DFT results

Task: estimate the RPBE result for oxygen diffusing along a symmetric Σ3 (112)[1-10] tilt boundary in FCC aluminum (remark: the same calculation in r2SCAN missed its lab check).
Answer: E<sub>segr</sub> vs the solute in its ground-state site in bulk Al (<0 = bound) -0.12 eV

Q: What does RPBE//rev-vdW-DF2 give for the surface reaction Rh(CH<sub>2</sub>CHCH<sub>2</sub>)(CO)(a) → Rh(CO)(a) + CH<sub>2</sub>CHCH<sub>2</sub>(a) on Si-terminated MnP-structured RhSi(011) (axes b < a < c) (remark: only an estimate, as no saddle converged)?
A: The intrinsic activation energy of the surface step, from the adsorbed reactant is 0.36 eV.

Task: estimate the PBE0-D3(BJ)//ωB97X-D3(BJ) result for the gas-phase dissociation GeMeEt → GeMe + C2H5 (remark: not checked against measurements).
Answer: D_0 2.48 eV

Task: estimate the r2SCAN on r2SCAN+rVV10 geometries result for an O atom (in CH2O; bonded to C, and to 2 Mo of the surface) of the adsorbed product of the step OMe* → H2C=O* + H* (earlier: OMe is adsorbed alone) on pristine Mo(110) (coverage = 0.89/nm2) (remark: the product may have lower forms).
Answer: Bader effective charge of oxygen in the ground state -1.11 e, Bader atomic charge q(O) in the core-hole final state, hole charge counted -0.74 e and core-hole-induced increase in the adsorbate's Bader electron count (overestimates CT) 0.64

Task: estimate the transition-state theory on HSE06-D3(BJ)//r2SCAN+rVV10 result for the etch step H2O2(g) → H2O (near the surface, with no covalent bond to it) + O (on the site's neighbour Si and a further Ge), with the surface's Si-Ge parted (the first reaction of H2O2 near the Si-Si back bond of (*Ge)(*GeH)(*Si)SiH) on dimerized Si<sub>0.5</sub>Ge<sub>0.5</sub>(100)-(2×1) with all dimer atoms singly capped by hydrogen (at a site with one Si that starts bonded to Si at 2.36, Si at 2.36, Si at 2.39 and Ge at 2.41 Å, 1.22 nm² cell) (remark: r2SCAN+rVV10 missed its lab check on barriers; another bond may react more easily; one random arrangement of the alloy).
Answer: log10 of the forward rate per vacant site (s⁻¹) from the gas at a reactant partial pressure of 1 Torr and 25 °C -11.6, log10 of the forward rate per vacant site (s⁻¹) from the gas at a reactant partial pressure of 1 Torr and 250 °C -5.4, log10 of the forward rate per vacant site (s⁻¹) from the gas at a reactant partial pressure of 1 Torr and 600 °C -1.8, log10 of the forward rate constant (s⁻¹) at 25 °C, starting from the adsorbed reactant -5.5, log10 of the forward rate constant (s⁻¹) at 250 °C, starting from the adsorbed reactant 2.2 and log10 of the forward rate constant (s⁻¹) at 600 °C, starting from the adsorbed reactant 6.4

Task: estimate the PBEsol result for Sn-alloyed BaTiO<sub>3</sub> perovskite with 6 Sn on the Ti sublattice per 8 formula units (SG P4mm, 1 SQS cell, unstressed) (remark: not checked against measurements).
Answer: lowest zone-center optical phonon frequency of the 40-atom cell without LO-TO splitting 39 cm-1 and Gamma-point frequency of the top optical branch (40-atom cell, nonanalytic term omitted) 757 cm-1

Q: What does r2SCAN give for one H atom captured by the Al monovacancy in Al<sub>3</sub>Ni<sub>2</sub> (P-3m1) (energetically most favorable Al site) (remark: not checked against measurements; includes the vacancy's move to another kind of site)?
A: The log10 of the vacancy concentration per host atom required to trap 50% of the H at 100 °C is -12.4, the log10 of the vacancy concentration per host atom required to trap 50% of the H at 400 °C is -7.5 and the log10 of the vacancy concentration per host atom required to trap 50% of the H at 800 °C is -5.2.

Q: What does r2SCAN give for a Ga atom (neighbours O at 1.81, 1.86 and 1.92 Å; nearest metal In at 2.92 Å; 1.68 Å from the defect) with the most spin in its sphere at an O vacancy (charge +1; the missing O was bonded to 1 In, 1 Ga and 1 Zn; nearest metals Ga at 1.7 Å, Zn at 1.9 Å, In at 2.1 Å, In at 3.2 Å and Ga at 3.3 Å) in amorphous In-Ga-Zn oxide (In:Ga:Zn = 4:2:3) (remark: a learned potential made the glass; this form is never the stable one in HSE06)?
A: The integrated s spin density within the atom's PAW sphere is 0.114 electrons, the p component of the local spin magnetization in the PAW sphere is 0.113 electrons and the d-orbital spin population in the atom's PAW sphere is 0.003 electrons.

Q: What does PBEsol (partly with r2SCAN force constants) + T-matrix and Boltzmann transport give for a F<sub>O</sub> center in monoclinic Ga<sub>2</sub>O<sub>3</sub> (threefold-coordinated O site with two octahedral Ga neighbors, charge state +1, free-carrier scattering neglected, defect concentration 1×10²⁰ cm⁻³, directionally averaged) (remark: the same calculation in r2SCAN missed its lab check on dopants that give free carriers; the defect's scattering is probably a little low; probably a little high, from the phonon mesh)?
A: The phonon thermal conductivity degradation (T = 300 K) is 5.7 % and the excess thermal resistivity at 300 K is 3.5 m K/kW.

Task: estimate the ωB97X-D3(BJ) result for gaseous C6F14⁺ (doublet, cation of: perfluorohexane).
Answer: shortest C–F bond length 1.303 Å, longest C-F bond 1.326 Å, minimum bond length d<sub>min</sub>(C–C) 1.598 Å and d<sub>max</sub>(C–C bond) 1.717 Å

Q: What does r2SCAN + spin-orbit coupling + Boltzmann transport with a constant mean free path give for MgAuGa (P-62m) (r2SCAN structure) (remark: not checked against measurements)?
A: The [ρ(B) − ρ(0)]/ρ(0) (orbital, B ⊥ J, mean of three axes, Bλ = 100 T nm) is 2.1 %, the [ρ(B) − ρ(0)]/ρ(0) (orbital, B ⊥ J, mean of three axes, Bλ = 1000 T nm) is 46 %, the longitudinal orbital MR (three-axis average, field × mean free path = 100 T nm) is 0.95 % and the longitudinal orbital MR (three-axis average, field × mean free path = 1000 T nm) is 15 %.

Task: estimate the HSE06 on r2SCAN geometries result for an O atom (bonded to 1 In and 2 Ga; 3.64 Å from the defect) at interstitial H (charge +1; as a hydroxyl; nearest metals In at 2.6 Å, Zn at 2.7 Å, In at 2.7 Å, Ga at 2.7 Å and In at 2.8 Å) in a-InGaZnO (In:Ga:Zn = 3:1:1) (remark: such values missed their lab check; a learned potential made the glass).
Answer: ¹⁷O QCC (C_Q) 6.34 MHz

Task: estimate the PBEsol ΔSCF on r2SCAN+rVV10 geometries result for an Al atom (bonded to 3 C, and to N of the surface) of intact adsorbed AlMe3 on Si<sub>3</sub>N<sub>4</sub> (amorphous, 4.3 NH<sub>2</sub> + 4.3 NH per nm²) (coverage = 0.86/nm2) (remark: its lab check passed, but had no case like this; one small patch, and a learned potential made the glass; the surface is metastable, as it has a lower form; its calibration, in a metal, may not carry over).
Answer: Al 2p3/2 core-level binding energy (CLBE, from the surface's pre-adsorption vacuum level, aligned to one measured peak) 76.20 eV

Q: What does r2SCAN+rVV10 give for antipolar orthorhombic (Pbca) Hf0.5Zr0.5O2 with Ti on 9.38% of the cation sites (stress-free, one quasi-random Zr15Hf14Ti3O64 cell)?
A: The Q<sub>Bader</sub>(Ti), mean is 2.36 e, the Q<sub>Bader</sub>(Hf), mean is 2.73 e, the Q<sub>Bader</sub>(Zr), mean is 2.69 e and the Q<sub>Bader</sub>(O), mean is -1.34 e.

Q: What does ωB97M-V/SMD//B3LYP-D4 give for hydrolysis of GeH<sub>2</sub>(SiH<sub>3</sub>)–SiH<sub>3</sub> (a cluster mimicking SiGe) at the Ge–Si bond promoted by HF(aq) (explicit solvation by 3 extra waters, 1 molar etchant, direct channel, not via an adduct) (remark: this method missed its lab check; ωB97M-V's barriers for Ge and SiGe are far above those from measured etch rates)?
A: The Gibbs energy of activation at 25 °C taken as the largest increase from the reactants or any preceding minimum is 182.9 kJ mol⁻¹, the log10 of the Eyring rate constant per bond (s⁻¹) at 25 °C and 1 M etchant is -19.2 and the base-10 logarithm of the second-order rate constant per bond in L/(mol·s) from the Eyring equation at 25 °C and infinite dilution is -19.2.

Task: estimate the r2SCAN ΔSCF on r2SCAN+rVV10 geometries result for a C atom (bonded to 3 H and C) of intact adsorbed acetylacetone (enol) on pristine RuAl(110) (coverage = 1.00/nm2) (remark: not checked against measurements).
Answer: core-level C 1s binding-energy shift (relative to C bonded to 3 H and C in gaseous Hacac, 1.49 Å from its heavy neighbour, after adding the adsorbate-free surface's work function) -1.61 eV, initial-state part of the C 1s shift (relative to C bonded to 3 H and C in gaseous Hacac, 1.49 Å from its heavy neighbour, after adding the adsorbate-free surface's work function) 1.05 eV and final-state (screening) part of the C 1s shift (relative to C bonded to 3 H and C in gaseous Hacac, 1.49 Å from its heavy neighbour, after adding the adsorbate-free surface's work function) -2.66 eV

Task: estimate the B2GP-PLYP-D3(BJ)//ωB97X-D3(BJ) result for the gas-phase DI channel e⁻ + PH<sub>2</sub> → 2e⁻ + PH⁺ + H (remark: not checked against measurements).
Answer: thermochemical threshold at 0 K 13.25 eV

Task: estimate the r2SCAN+rVV10//rev-vdW-DF2 result for CH3C(O)NC adsorbed on Ru(10-15) (remark: the same calculation in rev-vdW-DF2 missed its lab check).
Answer: E<sub>form</sub> using CH<sub>4</sub>, NH<sub>3</sub>, H<sub>2</sub>O and H<sub>2</sub> gases as references 2.88 eV

Q: What does r2SCAN+rVV10 give for a full inhibitor layer of butanethiol (bound by BuSH → C4H9S* + ½ H2) on bare TiN(100) (1.78 nm² cell, 5.6 molecules per nm²) (remark: its electronic state is in doubt)?
A: The largest pinhole diameter after desorption of the least strongly bound molecule is 0.3 Å, the surface coverage θ from the molecules' van der Waals radii is 1, the maximum pinhole diameter is 0.1 Å and the average height of each molecule's highest atom above the surface is 7.6 Å.

Task: estimate the ωB97X-D3(BJ) result for the gas-phase ligand exchange Hf(CH3O)4 + Al(CH3)3 → Hf(CH3O)3(CH3) + Al(CH3O)(CH3)2.
Answer: Hf–O bond distance (reacting bond, first reactant) 1.93 Å, Hf-O Mayer BO (reacting bond, reactant 1) 0.98, Hirshfeld atomic charge on hafnium in reactant 1 0.88 e, Al–C bond length (reacting bond, second reactant) 1.96 Å, Mayer bond order (MBO) of the reactive Al–C bond in the second reactant 1.05 and q<sub>Hirshfeld</sub>(Al) in reactant 2 0.59 e

Q: What does RPBE//rev-vdW-DF2 give for the NiSi(111) surface reaction SiH<sub>2</sub>N(C(CH<sub>3</sub>)(NCH(CH<sub>3</sub>)<sub>2</sub>))(CH(CH<sub>3</sub>)<sub>2</sub>) → iPr-amd + SiH<sub>2</sub> (Ni/Si termination, all species adsorbed) (iPr-amd: N,N'-diisopropylacetamidinate) (remark: not checked against measurements)?
A: The reaction energy at infinite separation of the adsorbed species is -0.26 eV.

Task: estimate the r2SCAN+rVV10 result for a free-standing (101) film of 5 cation layers cut from tetragonal (P42/nmc) HfO2 (indexed on a 3.6 × 3.6 × 5.2 Å cell, with 4 × (O replaced by 2 F) on each face per 45 Å² cell) (remark: not checked against measurements; it may have no barrier to the lower form; only metastable).
Answer: mean bond length of surface oxygen with 3 cation neighbours 2.08 Å and avg. Bader charge of surface O (CN = 3) -1.30 e

Task: estimate the r2SCAN+rVV10 result for the band of the Ge-H stretch of GeH bonded to three Ge (5 modes per cell) at the reacting site before the step Ge-H* + Hf(NEtMe)4 → Ge-Hf(NEtMe)3* + HNEtMe on Ge(100)-(2×1):H with one H bonded to each Ge of every dimer (supercell cross-section 1.3 nm²).
Answer: harmonic band position averaged over modes with intensities as weights 2059 cm-1, anharmonic wavenumber estimated from a Morse potential 1977 cm-1 and harmonic freq. (deuterated, H → D) 1466 cm-1

Q: What does HSE06 ΔSCF on r2SCAN+rVV10 geometries give for an N atom (bonded to 2 C and Hf, and to Ga of the surface) of intact adsorbed Hf(NMe2)4 on amorphous InGaZnO<sub>4</sub> with a surface OH density of 6.9 nm⁻² (coverage = 0.86/nm2) (remark: its lab check passed, but had no case like this; one small patch, and a learned potential made the glass; the surface is metastable, as it has a lower form)?
A: The N 1s core-level binding energy (CLBE, from the surface's pre-adsorption vacuum level, aligned to one measured peak) is 403.52 eV.

Q: What does transition-state theory on CCSD(T)//PBE0-D3(BJ) give for the gas-phase reaction Ir(allyl)(chd) + NH3 → Ir(NH2)(chd) + propene (chd: 1,3-cyclohexadiene) (remark: not checked against measurements; the barrier from the reactants' complex may be much higher)?
A: The log10 of the pseudo-first-order rate constant in s⁻¹ at 100 Pa of co-reactant and 200 °C is -5.7, the log10 of the pseudo-first-order rate constant in s⁻¹ at 100 Pa of co-reactant and 300 °C is -4.4 and the log10 of the pseudo-first-order rate constant in s⁻¹ at 100 Pa of co-reactant and 400 °C is -3.4.

Task: estimate the r2SCAN-D4/SMD//B3LYP-D4 with 12 explicit outer waters result for the aqueous half-reaction [RuOF3(OH)(H2O)] + 2 H⁺ + 2 e⁻ ⇌ [RuF3(OH)(H2O)2] (remark: the method's mean absolute error on like measurements is 0.30 V; a closed shell was kept, though an open one is lower).
Answer: standard electrode potential vs SHE 1.35 V

Q: What does rev-vdW-DF2//r2SCAN+rVV10 give for the etch step (*Ge)(*Si)SiCl2 + Cl2(g) → (*Si)SiCl3 + *GeCl (Cl2 breaking the Si-Ge back bond; once the site has reacted with 1 Cl2; Ge in place of one of the site's Si neighbours) on Cl-terminated Si(100)-(2×1), one Cl per dimer atom (1.18 nm^2 surface supercell) (remark: r2SCAN+rVV10 missed its lab check on barriers; a lower path may exist; includes the strain of a crowded layer)?
A: The ΔE‡ relative to the adsorbed state is 0.45 eV, the transition-state energy relative to the separated reactants is 0.33 eV, the reverse barrier is 2.51 eV and the overall barrier height, max(E<sub>j</sub> − E<sub>i</sub>) for state j after state i is 0.45 eV.

Q: What does r2SCAN+rVV10 give for the reaction O-SiMe3* + MgCp2 → O-Mg(C5H5)* + Si(C5H5)Me3 (inhibitor's displacement; following O-H* + SiMe3(NMe2) → O-SiMe3* + HNMe2; the grafted Si is bonded to one O of the surface) on α-cristobalite SiO2(101) with 4.9 single silanols per nm² (1.63 nm² cell)?
A: The R(Mg-O) in the transition-state geometry, new bond is 2.08 Å, the R(Si-C) in the transition-state geometry, new bond is 2.21 Å, the R(Si-O) in the transition-state geometry, bond broken is 2.13 Å, the R(Mg-C) in the transition-state geometry, bond broken is 3.28 Å and the lower bound on the size of the imaginary frequency along the reaction coordinate at the TS is 165 cm-1.

Task: estimate the HSE06 on r2SCAN+rVV10 geometries result for an unsupported 6-cation-layer ZrO<sub>2</sub> (001) slab cleaved from the tetragonal P42/nmc phase (indexed with a = 3.6 Å, b = 3.6 Å, c = 5.2 Å, coverage of 2 NH<sub>3</sub> per 26 Å² on each surface) (remark: not checked against measurements).
Answer: relative energy of the parent bulk polymorph, referenced to bulk monoclinic P21/c 95.3 meV per cation

Q: What does r2SCAN+rVV10 give for (Mg, Si) co-doped layered hexagonal AlN with 16.7% Mg and 16.7% Si on the cation sites, layers held flat (unstressed, disorder represented by a single Al<sub>32</sub>Mg<sub>8</sub>Si<sub>8</sub>N<sub>48</sub> quasirandom cell) (remark: not checked against measurements)?
A: The unit-cell parameter a is 3.302 Å and the cell length c is 4.143 Å.

Task: estimate the RPBE//r2SCAN+rVV10 result for the reaction GeH4(g) → GeH3* + H* (dissociative adsorption; GeH3 goes to the Ga adatom and H to the N rest atom) at an adatom and the nearest rest atom (bare Ga and bare N) on GaN(000-1)-(2×2)-Ga_ad, clean surface (periodic surface cell, 1.05 nm²) (remark: not checked against measurements).
Answer: adsorption energy before reaction (negative if bound) 0.02 eV and energy of the product relative to the separated reactants -2.79 eV

Q: What does r2SCAN give for a V<sub>In</sub> center in zinc-blende InP (minimum-energy configuration at every charge state)?
A: The (3-/2-) thermodynamic transition level above the valence band edge is 0.70 eV, the pressure coefficient of ε(-2/-3) − E<sub>V</sub> is -16 meV/GPa and the pressure coefficient of E<sub>C</sub> − ε(-2/-3) is 102 meV/GPa.